Task: estimate the OFR2 result for Rb2HCl (P4/mmm, No. 123).
Answer: volume 31.9 Å³/atom

Task: estimate the PBEsol result for Rb4O8ICl3 (Imm2, No. 44) (uniaxially strained by +1% along [010]).
Answer: volume 20.3 Å³/atom